Relaxed structures from a DFT study of Ta on Si's site at the Si core of the basal 90° Shockley partial in SiC (P63mc)

They can include metastable forms and reference structures, such as a clean host or a free molecule. Learned potentials proposed many of the starting structures, and made any amorphous part.

The defect in the dipole's cell (C448Si447Ta, charge +2, net moment 1 μB), relaxed in r2SCAN:
896
Lattice="19.5527 -20.1928 -1.5565 17.7566 20.1928 1.5522 0 0 12.3107" pbc="T T T"
Si 8.973 -2.386 -0.185
C 8.889 -5.504 -0.063
Si 30.432 -2.103 -0.053
C 17.585 -17.962 -0.015
Si 19.379 -17.339 -0.01
C 19.458 -15.448 -0.011
Si 15.948 -14.787 -0.012
Si 21.247 -14.824 -0.012
C 15.972 -12.901 -0.012
C 21.284 -12.921 -0.013
Si 14.208 -12.27 -0.013
Si 19.513 -12.288 -0.012
Si 24.853 -12.313 -0.019
C 14.204 -10.4 -0.013
C 19.519 -10.396 -0.011
C 24.864 -10.398 -0.013
Si 12.428 -9.787 -0.014
Si 17.74 -9.765 -0.011
Si 23.08 -9.763 -0.012
Si 28.433 -9.766 -0.015
C 12.409 -7.915 -0.019
C 17.716 -7.873 -0.01
C 23.069 -7.85 -0.008
C 28.441 -7.826 -0.008
Si 8.882 -7.352 -0.035
Si 14.168 -7.281 -0.012
Si 19.483 -7.244 -0.009
Si 24.847 -7.214 -0.01
Si 30.239 -7.215 -0.019
C 14.126 -5.405 -0.008
C 19.428 -5.353 -0.006
C 24.809 -5.299 -0.004
C 30.267 -5.292 -0.027
Si 10.642 -4.886 -0.019
Si 5.41 -4.812 -0.021
Si 15.869 -4.748 -0.005
Si 21.188 -4.713 -0.007
Si 26.588 -4.655 -0.001
Si 32.096 -4.692 -0.017
C 10.652 -3.055 -0.008
C 5.492 -2.926 -0.019
C 15.77 -2.857 0.003
C 21.074 -2.814 -0.009
C 32.194 -2.783 -0.03
C 26.462 -2.723 -0.01
Si 13.984 -2.253 0.004
Si 3.793 -2.238 0.01
Si 19.252 -2.199 -0.003
Si 24.576 -2.127 -0.009
C 13.785 -0.366 0.029
C 19.052 -0.313 0.002
C 36.012 -0.302 -0.01
C 4.056 -0.346 0.07
Si 5.935 0.243 0.123
Si 11.989 0.229 0.072
Si 27.173 0.544 0.356
Si 9.405 0.204 1.202
C 8.072 -3.028 1.363
Si 25.073 0.525 1.409
C 8.969 2.096 1.413
C 20.235 -17.979 1.532
C 22.122 -15.466 1.529
C 16.81 -15.429 1.526
Si 23.922 -14.852 1.522
Si 18.59 -14.805 1.527
C 13.327 -12.879 1.527
C 18.624 -12.911 1.527
C 23.954 -12.939 1.521
Si 16.859 -12.278 1.526
Si 22.178 -12.298 1.526
C 11.548 -10.408 1.526
C 16.859 -10.397 1.527
C 22.188 -10.397 1.527
C 27.539 -10.408 1.523
Si 9.772 -9.804 1.523
Si 15.083 -9.774 1.527
Si 20.405 -9.765 1.528
Si 25.76 -9.76 1.525
C 9.763 -7.942 1.511
C 15.06 -7.892 1.526
C 20.385 -7.864 1.53
C 25.761 -7.827 1.53
Si 11.527 -7.323 1.526
Si 16.819 -7.256 1.529
Si 22.158 -7.234 1.531
Si 27.548 -7.192 1.534
C 6.256 -5.457 1.516
C 11.507 -5.463 1.529
C 16.767 -5.371 1.533
C 22.108 -5.336 1.533
C 27.552 -5.225 1.546
Si 8.029 -4.876 1.457
Si 13.238 -4.786 1.53
Si 18.518 -4.728 1.534
Si 23.874 -4.689 1.535
Si 29.421 -4.681 1.532
C 2.891 -2.871 1.541
C 13.165 -2.896 1.543
C 18.407 -2.833 1.538
C 23.756 -2.79 1.538
C 29.597 -2.786 1.528
Si 6.374 -2.358 1.526
Si 11.394 -2.31 1.527
Si 16.602 -2.217 1.544
Si 21.914 -2.18 1.537
Si 33.139 -2.171 1.524
C 1.346 -0.316 1.549
C 21.688 -0.296 1.536
C 33.368 -0.277 1.498
Si 19.885 0.329 1.544
Si 35.175 0.341 1.523
Si 29.985 0.439 1.52
C 19.724 2.22 1.544
Si 5.185 2.796 1.544
Si 10.753 2.757 1.516
Si 16.152 2.822 1.548
Si 21.463 2.868 1.542
Si 31.881 2.912 1.541
C 5.25 4.698 1.535
C 10.689 4.661 1.531
C 16.069 4.713 1.544
C 21.397 4.748 1.546
C 31.928 4.789 1.541
Si 7.058 5.306 1.508
Si 12.47 5.315 1.54
Si 17.837 5.356 1.544
Si 28.428 5.465 1.546
C 7.078 7.23 1.527
C 12.444 7.228 1.541
C 17.799 7.25 1.544
C 23.119 7.281 1.547
C 28.426 7.324 1.541
Si 10.655 7.852 1.538
Si 16.013 7.87 1.543
Si 21.341 7.889 1.545
Si 26.651 7.921 1.547
C 10.658 9.774 1.541
C 16.008 9.765 1.544
C 21.329 9.764 1.543
C 26.643 9.777 1.538
Si 14.231 10.401 1.543
Si 19.558 10.396 1.543
Si 24.866 10.385 1.54
C 24.865 12.25 1.535
C 14.252 12.31 1.546
C 19.572 12.286 1.544
Si 16.044 12.928 1.546
Si 21.348 12.899 1.542
C 16.098 14.825 1.547
C 21.39 14.78 1.543
Si 17.897 15.449 1.548
Si 16.266 17.995 1.549
Ta 27.65 -2.142 1.598
C 11.155 -0.42 1.593
C 16.392 -0.331 1.562
Si 3.156 0.303 1.567
Si 14.567 0.286 1.585
C 3.356 2.194 1.55
C 14.383 2.179 1.552
C 30.105 2.31 1.554
C 24.917 2.375 1.552
Si 26.663 2.997 1.599
C 26.667 4.845 1.571
Si 23.144 5.407 1.551
C 18.009 17.346 1.554
C 28.226 -0.184 1.733
C 6.746 -0.522 1.758
C 8.277 -0.527 2.471
Si 8.808 -2.357 2.906
Si 8.881 -7.338 3.045
C 8.877 -5.48 3.02
Si 10.616 -4.83 3.05
C 24.403 -0.246 3.007
C 30.835 -0.24 3.016
Si 7.944 2.718 2.971
C 7.955 4.642 3.026
C 17.579 -17.962 3.065
Si 19.375 -17.339 3.069
C 19.455 -15.447 3.067
Si 15.956 -14.776 3.065
Si 21.245 -14.823 3.066
C 15.977 -12.895 3.066
C 21.282 -12.921 3.065
Si 14.21 -12.271 3.067
Si 19.512 -12.288 3.066
Si 24.855 -12.315 3.058
C 14.206 -10.402 3.066
C 19.518 -10.396 3.067
C 24.866 -10.399 3.064
Si 12.431 -9.791 3.064
Si 17.739 -9.766 3.067
Si 23.081 -9.763 3.066
Si 28.433 -9.765 3.063
C 12.416 -7.925 3.059
C 17.715 -7.874 3.069
C 23.07 -7.85 3.069
C 28.441 -7.825 3.073
Si 14.17 -7.282 3.063
Si 19.482 -7.245 3.07
Si 24.848 -7.215 3.071
Si 30.24 -7.216 3.077
C 14.129 -5.406 3.065
C 19.428 -5.354 3.073
C 24.813 -5.299 3.073
C 30.269 -5.293 3.089
Si 5.41 -4.818 3.065
Si 15.868 -4.746 3.072
Si 21.187 -4.714 3.074
Si 26.593 -4.661 3.107
Si 32.103 -4.7 3.077
C 5.497 -2.941 3.073
C 10.574 -2.936 3.057
C 15.766 -2.853 3.08
C 21.07 -2.818 3.078
C 32.213 -2.801 3.087
Si 3.788 -2.248 3.08
Si 13.975 -2.247 3.087
Si 19.251 -2.201 3.079
Si 24.614 -2.13 3.068
Si 30.47 -2.104 3.085
C 13.698 -0.365 3.141
C 3.974 -0.35 3.109
C 19.051 -0.316 3.081
C 36.004 -0.3 3.075
Si 5.768 0.24 3.146
Si 0.512 0.323 3.093
Si 17.244 0.312 3.091
Si 22.543 0.363 3.052
Si 32.588 0.371 3.052
C 6.07 2.131 3.067
C 11.663 2.121 3.087
C 17.072 2.204 3.085
C 22.355 2.245 3.083
C 32.72 2.261 3.075
C 27.534 2.382 3.145
Si 2.493 2.831 3.092
Si 13.452 2.783 3.091
Si 18.822 2.845 3.082
Si 24.067 2.933 3.097
Si 34.499 2.878 3.076
Si 29.29 3.014 3.087
C 13.378 4.682 3.081
C 18.742 4.73 3.083
C 24.033 4.798 3.1
C 29.303 4.857 3.08
Si 9.76 5.278 3.065
Si 15.156 5.335 3.083
Si 20.499 5.375 3.084
Si 31.077 5.446 3.079
Si 25.782 5.451 3.103
C 9.759 7.209 3.075
C 15.123 7.239 3.082
C 20.464 7.261 3.083
C 25.77 7.311 3.089
Si 7.979 7.859 3.069
Si 13.334 7.859 3.082
Si 18.683 7.879 3.082
Si 23.993 7.906 3.085
Si 29.312 7.925 3.081
C 13.333 9.768 3.083
C 18.673 9.765 3.082
C 23.983 9.769 3.08
Si 11.555 10.415 3.081
Si 16.9 10.399 3.083
Si 22.211 10.391 3.081
C 11.57 12.344 3.085
C 16.92 12.298 3.084
C 22.217 12.27 3.08
Si 13.371 12.948 3.083
Si 18.702 12.918 3.084
Si 23.99 12.869 3.073
C 18.755 14.808 3.086
C 13.415 14.854 3.084
Si 20.542 15.427 3.084
Si 15.231 15.466 3.086
C 15.339 17.366 3.087
Si 18.917 17.98 3.094
C 26.477 -2.729 3.18
Si 11.818 0.22 3.188
Si 27.897 0.589 3.454
Si 8.34 0.213 4.293
C 8.058 -3.007 4.496
Si 29.999 0.551 4.476
C 8.797 2.082 4.503
C 20.234 -17.978 4.607
C 22.121 -15.464 4.603
C 16.806 -15.432 4.605
Si 23.922 -14.851 4.597
Si 18.588 -14.808 4.606
C 13.323 -12.886 4.606
C 18.623 -12.913 4.606
C 23.954 -12.938 4.597
Si 16.858 -12.278 4.606
Si 22.178 -12.298 4.603
C 11.549 -10.409 4.603
C 16.858 -10.397 4.607
C 22.189 -10.396 4.605
C 27.539 -10.409 4.599
Si 9.772 -9.805 4.598
Si 15.083 -9.772 4.605
Si 20.406 -9.764 4.606
Si 25.759 -9.761 4.604
C 9.764 -7.945 4.584
C 15.059 -7.89 4.605
C 20.388 -7.862 4.608
C 25.758 -7.833 4.609
Si 11.526 -7.321 4.589
Si 16.819 -7.256 4.607
Si 22.161 -7.231 4.609
Si 27.543 -7.195 4.617
C 6.257 -5.463 4.597
C 11.505 -5.458 4.582
C 16.766 -5.371 4.61
C 22.115 -5.33 4.612
C 27.533 -5.255 4.632
Si 8.02 -4.867 4.556
Si 13.244 -4.797 4.604
Si 18.517 -4.729 4.612
Si 23.884 -4.68 4.616
Si 29.341 -4.617 4.609
C 2.894 -2.866 4.621
C 13.179 -2.917 4.614
C 18.404 -2.835 4.616
C 23.778 -2.772 4.62
C 29.334 -2.628 4.594
Si 11.412 -2.363 4.627
Si 6.378 -2.299 4.609
Si 16.603 -2.218 4.619
Si 21.926 -2.181 4.616
Si 33.149 -2.173 4.616
C 1.362 -0.317 4.641
C 16.404 -0.331 4.627
C 21.712 -0.296 4.595
C 33.366 -0.279 4.609
Si 14.592 0.288 4.642
Si 19.889 0.331 4.612
Si 35.172 0.342 4.618
Si 25.12 0.397 4.588
C 3.37 2.189 4.634
C 14.398 2.181 4.625
C 19.724 2.22 4.621
C 24.964 2.284 4.628
C 30.147 2.396 4.617
Si 10.683 2.684 4.599
Si 5.205 2.781 4.628
Si 16.159 2.826 4.623
Si 21.461 2.868 4.619
Si 31.905 2.946 4.614
C 10.656 4.62 4.611
C 5.258 4.688 4.615
C 16.073 4.714 4.621
C 21.396 4.749 4.623
C 26.665 4.838 4.646
C 31.943 4.812 4.617
Si 7.065 5.293 4.588
Si 12.452 5.295 4.617
Si 17.839 5.358 4.621
Si 23.14 5.417 4.627
Si 28.429 5.458 4.627
C 7.081 7.222 4.604
C 12.436 7.217 4.618
C 17.8 7.251 4.621
C 23.117 7.287 4.625
C 28.427 7.319 4.622
Si 10.653 7.852 4.615
Si 16.014 7.87 4.621
Si 21.339 7.891 4.623
Si 26.652 7.919 4.625
C 10.658 9.775 4.619
C 16.008 9.766 4.621
C 21.328 9.765 4.62
C 26.643 9.775 4.616
Si 14.231 10.403 4.621
Si 19.557 10.396 4.621
Si 24.868 10.387 4.617
C 14.252 12.313 4.623
C 19.572 12.286 4.622
C 24.866 12.254 4.612
Si 16.044 12.929 4.623
Si 21.347 12.898 4.62
C 16.098 14.826 4.625
C 21.389 14.778 4.621
Si 17.897 15.451 4.626
C 18.009 17.349 4.632
Si 16.264 17.996 4.63
Si 27.376 -2.073 4.703
C 6.595 -0.403 4.688
Si 3.184 0.298 4.667
Si 26.667 2.991 4.662
C 11.024 -0.534 4.837
C 26.895 -0.236 4.776
C 9.482 -0.554 5.513
Si 8.973 -2.386 5.971
C 17.581 -17.964 6.14
Si 19.377 -17.34 6.145
C 19.456 -15.449 6.144
Si 15.944 -14.79 6.143
Si 21.247 -14.824 6.144
C 15.97 -12.903 6.144
C 21.283 -12.922 6.142
Si 14.207 -12.27 6.143
Si 19.513 -12.288 6.144
Si 24.853 -12.314 6.136
C 14.203 -10.4 6.143
C 19.519 -10.396 6.144
C 24.864 -10.4 6.142
Si 12.428 -9.787 6.141
Si 17.74 -9.765 6.145
Si 23.081 -9.761 6.144
Si 28.434 -9.768 6.14
C 12.409 -7.916 6.137
C 17.716 -7.873 6.146
C 23.072 -7.847 6.147
C 28.442 -7.835 6.148
Si 8.882 -7.352 6.12
Si 14.167 -7.281 6.144
Si 19.483 -7.244 6.147
Si 24.852 -7.208 6.149
Si 30.236 -7.211 6.14
C 8.888 -5.504 6.092
C 14.126 -5.405 6.147
C 19.428 -5.353 6.15
C 30.259 -5.285 6.135
Si 10.642 -4.886 6.136
Si 5.41 -4.812 6.134
Si 32.086 -4.691 6.143
C 10.652 -3.055 6.147
C 5.492 -2.926 6.136
C 32.162 -2.78 6.137
Si 30.378 -2.109 6.128
C 24.289 -0.263 6.12
C 30.634 -0.214 6.08
Si 22.494 0.362 6.145
Si 32.51 0.379 6.126
C 11.689 2.122 6.142
Si 7.955 2.722 6.09
Si 24.071 2.936 6.149
C 7.959 4.645 6.126
Si 9.76 5.281 6.145
Si 7.979 7.859 6.146
C 24.823 -5.289 6.154
Si 15.868 -4.748 6.15
Si 21.188 -4.713 6.15
Si 26.613 -4.636 6.19
C 15.768 -2.857 6.158
C 21.071 -2.815 6.152
Si 13.983 -2.253 6.159
Si 3.794 -2.238 6.166
Si 19.251 -2.201 6.155
Si 24.641 -2.139 6.176
C 13.783 -0.366 6.184
C 4.057 -0.346 6.226
C 19.055 -0.314 6.157
C 36.014 -0.303 6.15
Si 11.989 0.229 6.227
Si 0.506 0.324 6.167
Si 17.235 0.312 6.169
C 6.101 2.14 6.183
C 17.069 2.204 6.165
C 22.355 2.247 6.158
C 32.7 2.261 6.153
C 27.519 2.361 6.215
Si 2.49 2.834 6.167
Si 13.464 2.795 6.154
Si 18.822 2.843 6.162
Si 34.49 2.873 6.157
Si 29.283 2.966 6.169
C 13.383 4.689 6.156
C 18.742 4.728 6.161
C 24.034 4.796 6.162
C 29.295 4.826 6.165
Si 15.159 5.339 6.158
Si 20.499 5.375 6.162
Si 25.784 5.449 6.179
Si 31.07 5.434 6.157
C 9.76 7.211 6.152
C 15.125 7.24 6.159
C 20.464 7.26 6.161
C 25.771 7.309 6.167
Si 13.335 7.858 6.156
Si 18.683 7.879 6.161
Si 23.994 7.906 6.163
Si 29.312 7.926 6.159
C 13.335 9.766 6.158
C 18.673 9.764 6.16
C 23.984 9.769 6.157
Si 11.557 10.41 6.16
Si 16.899 10.399 6.161
Si 22.211 10.391 6.159
C 11.576 12.332 6.165
C 16.919 12.298 6.162
C 22.217 12.269 6.158
Si 13.373 12.945 6.165
Si 18.702 12.918 6.161
Si 23.991 12.866 6.153
C 13.421 14.848 6.169
C 18.755 14.809 6.164
Si 20.543 15.43 6.163
Si 15.233 15.465 6.167
C 15.345 17.365 6.172
Si 18.919 17.98 6.175
C 26.559 -2.696 6.257
Si 5.935 0.243 6.278
Si 27.233 0.562 6.45
Si 9.405 0.204 7.357
C 8.072 -3.028 7.518
Si 8.029 -4.876 7.612
Si 25.024 0.537 7.616
C 8.969 2.096 7.569
C 20.235 -17.979 7.687
C 22.121 -15.466 7.684
C 16.807 -15.431 7.681
Si 23.922 -14.853 7.677
Si 18.588 -14.807 7.682
C 13.326 -12.88 7.683
C 18.623 -12.912 7.682
C 23.954 -12.94 7.677
Si 16.858 -12.279 7.682
Si 22.179 -12.298 7.681
C 11.548 -10.409 7.681
C 16.858 -10.397 7.682
C 22.189 -10.396 7.683
C 27.539 -10.41 7.678
Si 9.772 -9.805 7.679
Si 15.083 -9.774 7.682
Si 20.406 -9.765 7.684
Si 25.759 -9.761 7.681
C 9.763 -7.943 7.666
C 15.059 -7.893 7.681
C 20.387 -7.863 7.686
C 25.76 -7.834 7.686
Si 11.527 -7.323 7.681
Si 16.819 -7.257 7.685
Si 22.16 -7.232 7.686
Si 27.547 -7.199 7.69
C 6.257 -5.457 7.671
C 11.506 -5.463 7.685
C 16.766 -5.372 7.688
C 22.111 -5.333 7.688
C 27.554 -5.273 7.702
Si 13.238 -4.786 7.685
Si 18.517 -4.728 7.689
Si 23.881 -4.687 7.691
Si 29.38 -4.66 7.688
C 2.893 -2.872 7.696
C 13.165 -2.896 7.698
C 18.402 -2.834 7.692
C 23.767 -2.787 7.692
C 29.442 -2.75 7.686
Si 6.374 -2.358 7.681
Si 11.393 -2.31 7.682
Si 16.6 -2.217 7.699
Si 21.924 -2.183 7.691
Si 33.122 -2.173 7.681
C 11.155 -0.42 7.748
C 1.348 -0.317 7.705
C 16.39 -0.331 7.715
C 21.699 -0.296 7.689
C 33.358 -0.279 7.656
Si 3.157 0.303 7.722
Si 14.566 0.286 7.74
Si 19.886 0.33 7.697
Si 35.169 0.34 7.679
Si 29.926 0.42 7.667
C 3.356 2.194 7.706
C 14.382 2.179 7.706
C 19.728 2.22 7.699
C 30.081 2.298 7.709
C 24.93 2.369 7.711
Si 5.186 2.796 7.699
Si 10.753 2.757 7.671
Si 16.151 2.823 7.702
Si 21.466 2.87 7.699
Si 31.867 2.904 7.696
C 5.25 4.698 7.69
C 10.689 4.66 7.686
C 16.068 4.713 7.699
C 21.398 4.749 7.702
C 26.668 4.843 7.726
C 31.922 4.784 7.696
Si 7.058 5.306 7.664
Si 12.47 5.315 7.695
Si 17.836 5.356 7.699
Si 23.146 5.405 7.707
Si 28.43 5.466 7.702
C 7.078 7.23 7.682
C 12.445 7.227 7.696
C 17.799 7.25 7.699
C 23.12 7.28 7.702
C 28.426 7.323 7.697
Si 10.656 7.851 7.693
Si 16.013 7.87 7.699
Si 21.341 7.888 7.7
Si 26.651 7.92 7.703
C 10.659 9.772 7.697
C 16.008 9.765 7.699
C 21.33 9.764 7.698
C 26.643 9.776 7.693
Si 14.231 10.4 7.699
Si 19.559 10.396 7.699
Si 24.867 10.385 7.695
C 24.865 12.25 7.69
C 14.253 12.309 7.702
C 19.573 12.286 7.699
Si 16.044 12.928 7.702
Si 21.349 12.899 7.697
C 16.099 14.824 7.705
C 21.391 14.78 7.698
Si 17.897 15.449 7.705
C 18.01 17.346 7.711
Si 16.266 17.995 7.709
Si 27.642 -2.111 7.755
Si 26.677 2.999 7.761
C 6.746 -0.522 7.913
C 28.09 -0.236 7.87
C 8.278 -0.527 8.627
Si 8.808 -2.357 9.061
Si 7.944 2.718 9.127
C 17.578 -17.962 9.218
Si 19.374 -17.339 9.223
C 19.454 -15.447 9.221
Si 15.955 -14.777 9.221
Si 21.245 -14.823 9.221
C 15.977 -12.896 9.222
C 21.282 -12.921 9.219
Si 14.21 -12.272 9.223
Si 19.512 -12.288 9.221
Si 24.855 -12.316 9.213
C 14.206 -10.403 9.222
C 19.518 -10.396 9.222
C 24.866 -10.401 9.219
Si 12.431 -9.792 9.219
Si 17.739 -9.767 9.222
Si 23.082 -9.762 9.221
Si 28.434 -9.767 9.219
C 12.416 -7.926 9.215
C 17.715 -7.875 9.223
C 23.072 -7.848 9.224
C 28.442 -7.834 9.228
Si 8.881 -7.338 9.201
Si 14.17 -7.282 9.219
Si 19.482 -7.245 9.224
Si 24.852 -7.209 9.224
Si 30.235 -7.211 9.229
C 8.877 -5.48 9.175
C 14.129 -5.406 9.22
C 19.427 -5.354 9.227
C 24.824 -5.293 9.226
C 30.26 -5.286 9.238
Si 5.411 -4.818 9.22
Si 10.616 -4.83 9.205
Si 15.867 -4.746 9.227
Si 21.186 -4.714 9.226
Si 32.091 -4.698 9.228
Si 26.613 -4.636 9.226
C 5.498 -2.941 9.228
C 10.574 -2.936 9.212
C 15.765 -2.853 9.235
C 21.065 -2.819 9.224
C 32.18 -2.798 9.231
C 26.561 -2.697 9.218
Si 3.789 -2.248 9.235
Si 13.974 -2.247 9.242
Si 19.248 -2.201 9.23
Si 24.664 -2.139 9.202
Si 30.412 -2.115 9.219
C 19.045 -0.316 9.23
C 36.004 -0.301 9.227
C 24.403 -0.25 9.174
C 30.794 -0.246 9.159
Si 0.511 0.322 9.247
Si 17.241 0.312 9.242
Si 22.528 0.363 9.216
Si 32.562 0.37 9.199
C 6.071 2.131 9.222
C 11.662 2.121 9.242
C 17.071 2.205 9.239
C 22.358 2.245 9.239
C 32.709 2.258 9.228
Si 2.492 2.831 9.247
Si 13.452 2.783 9.246
Si 18.822 2.845 9.236
Si 34.492 2.875 9.23
Si 29.285 3.011 9.249
C 7.955 4.642 9.181
C 13.378 4.682 9.236
C 18.742 4.73 9.237
C 29.302 4.854 9.237
Si 9.76 5.278 9.221
Si 15.156 5.335 9.238
Si 20.498 5.376 9.239
Si 31.075 5.444 9.236
C 9.759 7.208 9.23
C 15.123 7.239 9.238
C 20.464 7.261 9.238
C 25.771 7.309 9.245
Si 7.979 7.859 9.225
Si 13.334 7.859 9.237
Si 18.683 7.879 9.238
Si 23.994 7.905 9.241
Si 29.312 7.924 9.237
C 13.333 9.768 9.238
C 18.673 9.764 9.237
C 23.984 9.768 9.235
Si 11.555 10.416 9.237
Si 16.9 10.398 9.238
Si 22.211 10.391 9.236
C 11.569 12.345 9.24
C 16.92 12.297 9.239
C 22.217 12.269 9.235
Si 13.37 12.949 9.239
Si 18.702 12.917 9.239
Si 23.99 12.869 9.229
C 18.756 14.807 9.241
C 13.412 14.853 9.24
Si 20.543 15.427 9.24
Si 15.227 15.466 9.242
C 15.329 17.367 9.242
Si 18.919 17.979 9.249
C 13.698 -0.365 9.297
C 3.975 -0.35 9.265
Si 5.769 0.24 9.301
Si 11.818 0.22 9.343
C 27.533 2.379 9.305
Si 24.071 2.931 9.269
C 24.035 4.795 9.255
Si 25.784 5.448 9.262
Si 27.872 0.578 9.61
Si 8.34 0.213 10.449
Si 29.977 0.547 10.632
C 9.764 -7.945 10.739
Si 11.526 -7.32 10.745
C 11.505 -5.457 10.738
Si 8.02 -4.867 10.712
C 8.058 -3.007 10.652
C 23.773 -2.776 10.742
C 21.686 -0.297 10.743
C 8.797 2.082 10.658
Si 7.065 5.293 10.743
C 20.233 -17.977 10.761
C 22.121 -15.464 10.758
C 16.808 -15.431 10.76
Si 23.922 -14.851 10.752
Si 18.589 -14.807 10.761
C 13.323 -12.886 10.761
C 18.624 -12.912 10.761
C 23.954 -12.938 10.752
Si 16.859 -12.278 10.761
Si 22.178 -12.298 10.757
C 11.549 -10.409 10.758
C 16.858 -10.396 10.762
C 22.189 -10.396 10.76
C 27.539 -10.409 10.756
Si 9.772 -9.806 10.753
Si 15.083 -9.772 10.76
Si 20.406 -9.764 10.761
Si 25.759 -9.761 10.758
C 15.059 -7.89 10.76
C 20.387 -7.863 10.763
C 25.757 -7.833 10.763
Si 16.819 -7.256 10.762
Si 22.161 -7.231 10.763
Si 27.542 -7.193 10.764
C 6.257 -5.463 10.752
C 16.766 -5.371 10.765
C 22.113 -5.331 10.764
C 27.531 -5.252 10.774
Si 13.244 -4.797 10.76
Si 18.517 -4.728 10.767
Si 23.883 -4.682 10.758
Si 29.339 -4.615 10.763
C 2.894 -2.866 10.776
C 13.18 -2.917 10.77
C 18.404 -2.834 10.77
C 29.334 -2.629 10.766
Si 11.413 -2.363 10.782
Si 6.378 -2.299 10.764
Si 16.603 -2.217 10.774
Si 21.921 -2.179 10.755
Si 33.147 -2.173 10.752
Si 27.367 -2.069 10.792
C 6.595 -0.403 10.843
C 1.362 -0.317 10.795
C 16.404 -0.331 10.781
C 33.359 -0.279 10.751
Si 3.184 0.298 10.822
Si 14.592 0.288 10.797
Si 19.879 0.33 10.762
Si 35.168 0.342 10.766
Si 25.106 0.39 10.767
C 3.37 2.189 10.789
C 14.398 2.181 10.779
C 19.72 2.22 10.774
C 24.961 2.281 10.794
C 30.145 2.391 10.774
Si 10.683 2.684 10.755
Si 5.205 2.781 10.783
Si 16.159 2.826 10.778
Si 21.458 2.869 10.777
Si 31.9 2.944 10.771
Si 26.669 2.98 10.831
C 10.656 4.62 10.766
C 5.258 4.687 10.771
C 16.073 4.714 10.776
C 21.395 4.749 10.777
C 26.665 4.832 10.804
C 31.942 4.811 10.773
Si 12.453 5.295 10.772
Si 17.839 5.358 10.777
Si 23.139 5.416 10.784
Si 28.429 5.455 10.786
C 7.081 7.222 10.76
C 12.436 7.216 10.774
C 17.8 7.251 10.777
C 23.117 7.287 10.779
C 28.426 7.317 10.778
Si 10.653 7.852 10.77
Si 16.014 7.87 10.776
Si 21.339 7.891 10.777
Si 26.652 7.918 10.781
C 10.658 9.773 10.774
C 16.008 9.765 10.776
C 21.328 9.765 10.775
C 26.643 9.774 10.771
Si 14.232 10.403 10.776
Si 19.558 10.396 10.777
Si 24.868 10.386 10.772
C 14.252 12.312 10.777
C 19.572 12.285 10.777
C 24.866 12.254 10.767
Si 16.044 12.929 10.778
Si 21.348 12.898 10.775
C 16.098 14.825 10.779
C 21.39 14.778 10.777
Si 17.897 15.45 10.78
C 18.009 17.349 10.785
Si 16.263 17.995 10.781
C 26.886 -0.237 10.942
C 11.024 -0.533 10.992
C 9.483 -0.554 11.669
C 30.658 -0.21 12.232
Si 7.955 2.722 12.246
C 24.228 -0.267 12.264
Si 0.506 0.324 12.32
Si 17.235 0.312 12.324
Si 22.477 0.352 12.291
Si 32.521 0.381 12.275
C 6.101 2.14 12.339
C 11.69 2.122 12.298
C 17.068 2.204 12.32
C 22.346 2.244 12.311
C 32.707 2.262 12.307
Si 2.49 2.834 12.321
Si 13.464 2.795 12.31
Si 18.821 2.843 12.317
Si 24.062 2.935 12.315
Si 34.494 2.874 12.311
Si 29.28 2.959 12.328
C 7.959 4.645 12.281
C 13.383 4.689 12.312
C 18.742 4.728 12.316
C 24.03 4.799 12.316
C 29.296 4.823 12.322
Si 9.76 5.281 12.3
Si 15.16 5.339 12.313
Si 20.498 5.374 12.317
Si 25.782 5.447 12.336
Si 31.069 5.433 12.314
C 9.759 7.211 12.308
C 15.125 7.24 12.314
C 20.464 7.261 12.316
C 25.77 7.309 12.322
Si 7.979 7.859 12.302
Si 13.335 7.858 12.311
Si 18.683 7.879 12.316
Si 23.993 7.905 12.318
Si 29.312 7.925 12.314
C 13.335 9.766 12.313
C 18.673 9.764 12.316
C 23.983 9.768 12.312
Si 11.557 10.41 12.313
Si 16.899 10.399 12.316
Si 22.211 10.391 12.314
C 11.575 12.332 12.316
C 16.919 12.298 12.317
C 22.217 12.269 12.313
Si 13.373 12.945 12.317
Si 18.702 12.918 12.316
Si 23.991 12.866 12.308
C 13.421 14.848 12.318
C 18.755 14.809 12.318
Si 20.543 15.43 12.318
Si 15.233 15.465 12.318
C 15.344 17.365 12.318
Si 18.919 17.98 12.328
C 27.522 2.354 12.382
